At the r2SCAN-D4//ωB97X-D3(BJ) level, electron-impact dissociative attachment of ZrH$_2$F gas forming ZrHF and H⁻ (remark: not checked against measurements) shows a thermochemical threshold at 0 K of 2.37 eV.
At the r2SCAN+rVV10 level, the ligand transfer O* + PCl3 → O-PCl2* + Cl*, which hands Cl to a top Zn atom (originally bonded to 3 O) on bare wurtzite ZnO(10-10) (1.34 nm² cell) shows a d_Cl-Zn (new bond, product) of 2.29 Å and a d_P-O (new bond, product) of 1.56 Å.
According to r2SCAN+rVV10//rev-vdW-DF2, the elementary step CH$_3$CH$_2$C(O)CHCHC* + O* → CH$_3$CHC(O)CHCHC* + OH* on Rh(211) (remark: the same calculation in rev-vdW-DF2 missed its lab check; the slab's lower magnetic state isn't used) has an activation barrier with respect to the separately adsorbed reactants of 1.12 eV.
At the r²SCAN level, an O atom (of a hydroxyl; neighbours Zn at 1.94 Å (which has 4 O), Zn at 2.03 Å (3 O), Zn at 2.10 Å (4 O); H at 0.984 Å; 0.98 Å from the defect) at interstitial H (charge -1; as a hydroxyl; nearest metals Zn at 2.6 Å, Zn at 2.6 Å, Zn at 2.6 Å, Zn at 2.7 Å and Zn at 2.7 Å) in non-crystalline Ga-Zn oxide of metal composition Ga:Zn = 2:1 (remark: such values missed their lab check; a learned potential made the glass; metals trap two of the electrons, and in HSE06 such forms are almost never as stable as charge +1; includes a lasting rearrangement of the glass) shows a C_Q (e²qQ/h) of ¹⁷O of -5.91 MHz and an asymmetry η$_Q$ of the quadrupole coupling tensor of 0.28.
At the r2SCAN with HSE06 band edges level, $\mathrm{Re_{Al}}$ in alpha-aluminium oxide in R$\bar{3}$c (remark: the carriers may be the host's own; a charge may not be stable) shows a maximum stable charge state of 4 e.
At the RPBE + dilute-defect thermodynamics level, Al on Zr's site in Al3Zr in Pm-3m (remark: not checked against measurements) shows an E$_f$,eff (low T, stoichiometric composition) of 1.34 eV.
According to r2SCAN+rVV10, the reaction SbCl3(g) → SbCl2* + Cl* (dissociative adsorption) at two bonded surface atoms (bare Si and bare Si) on otherwise hydrogen-covered silicon (110) surface (1.25 nm² cell) has a formed Sb-Si bond length in the final state (FS) of 2.68 Å and a formed Cl-Si bond length in the final state (FS) of 2.08 Å.
According to a mean-field microkinetic model on rev-vdW-DF2 (worse than guessing on published processes), Ir deposition on an Ir(111) substrate by thermal ALD with sequential exposures to Ir(C5H7O2)(CO)$_2$ and CH$_3$CH(CH$_3$)OH (doses: 10 Pa for 2 s then 100 Pa for 10 s, with 5 s purges, acac: acetylacetonate) (remark: this model missed its lab check; the model has no sink for the precursor's carbon, so any that stays limits growth; no growth of Ir, with solid C favoured; that may be false, as this functional puts deposition too far uphill) has a net Ir gain per ALD cycle at a substrate temperature of 100 °C of 0.00 atoms/nm² and a net Ir gain per ALD cycle at a substrate temperature of 200 °C of 0.00 atoms/nm².
According to r2SCAN+rVV10, a freestanding 6-cation-layer (100) slab cleaved from bulk C2/m β-Ga$_2$O$_3$ (indexed on a 12.2 × 3.0 × 5.8 Å cell, 2×1 cell, with 1 × (O replaced by 2 F) on each face per 35 Å² cell) (remark: not checked against measurements) has a bond length averaged over cation layer 1 as counted from each of the two surfaces of 1.881 Å, a bond length averaged over cation layer 2 as counted from each of the two surfaces of 1.930 Å and a bond length averaged over cation layer 3 as counted from each of the two surfaces of 1.930 Å.
According to BEEF-vdW on rescaled rev-vdW-DF2 geometries, Al-terminated θ-CuAl$_2$(001) with subsurface interstitial F (the most weakly bound atom of an adsorbed layer of 9.6 F atoms/nm² (7 per cell), with the others left on the surface, most stable site up to 2.15 Å deep) (remark: the same calculation in rev-vdW-DF2 missed its lab check on pure metals; the layer reconstructs the surface, and other reconstructions may be lower; a whole plane shifted sideways, so it may depend on the slab's size; metastable, as a structure with a displaced host atom lies lower) has a relative energy vs. surface F of 1.06 eV.
At the DFT-LDA level, wurtzite GaN with 12.5% Mg on the cation sublattice compensated by V_N on 4.17% of N sites (stress-free, one quasi-random Ga42Mg6N46 cell, single domain) (remark: not checked against measurements; the gap is narrow, which makes responses unsure) shows a stiffness tensor element c$_{11}$ of 302 GPa, a stiffness tensor element c$_{12}$ of 122 GPa, a stiffness tensor element c$_{13}$ of 95 GPa, a stiffness tensor element c$_{33}$ of 324 GPa and a stiffness tensor element c$_{44}$ of 78 GPa.
At the GGA-PBEsol level, CaTiO$_3$ in the ilmenite (FeTiO3-type) structure (stress-free) (remark: not checked against measurements; the ilmenite-type cell's phonons weren't tested) shows an energy relative to perovskite of 233.5 meV per formula unit.
According to rev-vdW-DF2//r2SCAN+rVV10, the reaction Zr* + 4 F* + 2 Sn(acac)2(g) → Zr vacancy + ZrF2(acac)2(g) + 2 SnF(acac)(g) at a top Zr atom (originally bonded to 6 F) on (100) crystal plane of beta-phase ZrF$_4$, as a surface (1.54 nm² cell) (remark: r2SCAN+rVV10 missed its lab check on which materials etch) has a total reaction energy per atom removed of 1.80 eV.
According to r²SCAN, a free-standing 0.44 nm diameter [110] nanowire of Ta in Im-3m (4 atoms per repeat, 300 K, current along the wire) (remark: not checked against measurements; magnetic here, unlike the bulk, perhaps spuriously; another spin state competes) has a ballistic conductance G$_b$ of 1.98 G₀, a specific ballistic conductance G$_b$/A of 0.989 ×10¹⁵ S/m², a specific ballistic conductance (G/A) divided by its bulk value of 0.581 and a (σ/τ)/(σ/τ)_bulk at equal constant τ of 0.539.
At the r2SCAN+rVV10 level, the •Ge≡Ge3 defect near the Al$_2$O$_3$/Ge(001) interface (0.6 Å into the Ge from interface 2, the lower (001) face of Ge against Al2O3, total charge 0, reaction: Ge• + H2 → Ge-H + H) (remark: one path at one site in one model; the released atom ends up bonded, not free; an end point may not be fully relaxed; not checked against measurements) shows an energy change from the isolated neutral dangling bond and gaseous H$_2$ to the initial state of 0.07 eV, a transition-state energy relative to the isolated neutral dangling bond and gas-phase H$_2$ of 1.46 eV and a ΔE(∞), reactants and products each at infinite separation of 1.63 eV.
At the PBE0-D3(BJ)//ωB97X-D3(BJ) level, the gas-phase dissociative ionization e⁻ + InH2(NHtBu) → InH(NHtBu)⁺ + H + 2 e⁻ (remark: not checked against measurements) shows a thermochemical threshold at 0 K of 9.10 eV.
At the RPBE//rev-vdW-DF2 level, an adlayer of TiCp on Si-terminated C54-TiSi2(111) (1.82 nm² cell) (remark: not checked against measurements) shows an E$_f$ per adsorbate at 0.6 nm⁻² (average, referenced to Ti(s), CH$_4$(g) and H$_2$(g)) of 4.34 eV, an E$_f$ per adsorbate at 1.1 nm⁻² (average, referenced to Ti(s), CH$_4$(g) and H$_2$(g)) of 4.37 eV, an E$_f$ per adsorbate at 1.7 nm⁻² (average, referenced to Ti(s), CH$_4$(g) and H$_2$(g)) of 4.40 eV, an E$_f$ per adsorbate at 2.2 nm⁻² (average, referenced to Ti(s), CH$_4$(g) and H$_2$(g)) of 4.44 eV, an E$_f$ per adsorbate at 2.8 nm⁻² (average, referenced to Ti(s), CH$_4$(g) and H$_2$(g)) of 4.78 eV and an E$_f$ per adsorbate at 3.3 nm⁻² (average, referenced to Ti(s), CH$_4$(g) and H$_2$(g)) of 5.13 eV.
According to transition-state theory on optB88-vdW//r2SCAN+rVV10, the reaction [C4H12NSi]* + Ru(tmm)(CO)3 → [C4H12NSi]Ru(tmm)(CO)2* + CO (Ru(tmm)(CO)3 = tricarbonyl(trimethylenemethane)ruthenium) at a full inhibitor layer of bis(dimethylamino)dimethylsilane (bound by SiMe2(NMe2)2 + H* → SiC4H12N* + C2H7N; 1.9 per nm²), less one molecule per cell, on disordered RuO$_2$ layer on Ru(0001), with 3.8 OH per nm² (a model of ruthenium's native oxide) (1.57 nm² cell, gas at 10 Pa) (remark: not checked against measurements; an unconfirmed saddle; its electronic state is in doubt; one patch of a glass that a learned potential made; with estimated vibrations) has a log10 of the first-order rate constant for reaction of the adsorbed species, in s⁻¹, at 250 °C of -6.3.
At the transition-state theory on HSE06-D3(BJ)//r2SCAN+rVV10 level, the etch step (*O)SiF3 + HF(g) → *OH + SiF4(g) (HF breaking the last Si-O back bond; once the site has reacted with 1 HF) on hydroxylated α-quartz SiO$_2$(0001) surface with a geminal silanol density of 9.7 OH/nm² (1.44 nm² cell) (remark: r2SCAN+rVV10 missed its lab check on barriers; a higher saddle may lie on the way) shows a log10 of the reaction rate per free site (s⁻¹) from the gas at 1 Torr and 25 °C of -15.8, a log10 of the reaction rate per free site (s⁻¹) from the gas at 1 Torr and 250 °C of -8.4, a log10 of the reaction rate per free site (s⁻¹) from the gas at 1 Torr and 600 °C of -4.4, a log10(k/s⁻¹) from the adsorbed state at 25 °C of -13.0, a log10(k/s⁻¹) from the adsorbed state at 250 °C of -2.4 and a log10(k/s⁻¹) from the adsorbed state at 600 °C of 3.2.
According to CCSD(T)//ωB97X-D3(BJ), SiH$_2$Cl$_2$ + HCOOH → SiH$_2$ClOCHO + HCl (gas-phase protonolysis) (remark: the same calculation in ωB97M-V missed its lab check on activation energies) has an enthalpy of activation at 298 K (singlet pathway, from separated reactants) of 68.0 kJ mol⁻¹.
At the r2SCAN+rVV10//rev-vdW-DF2 level, loss of one H atom from adsorbed CH$_3$C(CH$_2$)OH to the surface, forming CH$_3$C(CH)OH* and H*, on Al-terminated RuAl(100) (remark: not checked against measurements) shows a reaction energy relative to isolated adsorbed species, without coadsorbate interactions of 0.40 eV.
According to transition-state theory on r2SCAN+rVV10 (no better than guessing on published processes), the initial uptake of tricarbonyl(trimethylenemethane)ruthenium after the inhibitor aniline (100 Pa; a full layer wherever it stays) on bare Ru(0001) versus α-cristobalite SiO2(101) with 4.9 Cl per nm² (precursor at 10 Pa) (remark: this method missed its lab check on sticking probabilities; first steps on ideal surfaces, not a film's selectivity; this approach missed its lab check on selectivity; uptake on Ru(0001) may be too high) has a log10 of the uptake rate on Ru(0001) over that on chlorinated cristobalite (150 °C) of 20.6, a log10 of the uptake rate on Ru(0001) over that on chlorinated cristobalite (250 °C) of 17.2 and a log10 of the uptake rate on Ru(0001) over that on chlorinated cristobalite (350 °C) of 14.9.
According to r2SCAN+rVV10, ZrO$_2$ (Pca2₁) doped with C at 3.12% of the cation sublattice (stress-free, one quasi-random Zr31CO64 cell, uniform polarization reversal with the polar and spacer layers swapping roles) (remark: not checked against measurements) has an energy barrier to polarisation reversal, ΔE$_b$ of 72.3 meV per formula unit, a reaction energy of polarization switching, E$_{final}$ − E$_{initial}$, without dopant rearrangement of 58.5 meV per formula unit and a half the switched polarization along c of 46.8 μC/cm².
At the ωB97M-V//PBE0-D3(BJ) level, the gas-phase reaction TiCp2Cl2 + HF → TiCp2FCl + HCl (remark: not checked against measurements) shows a reaction enthalpy ΔH$_r$ at T = 298 K of -13.4 kJ mol⁻¹, a reaction Gibbs energy, Δ$_r$G, at T = 298 K and p = 1 bar of -17 kJ mol⁻¹, a reaction Gibbs energy, Δ$_r$G, at T = 500 K and p = 1 bar of -19 kJ mol⁻¹ and a reaction Gibbs energy, Δ$_r$G, at T = 700 K and p = 1 bar of -21 kJ mol⁻¹.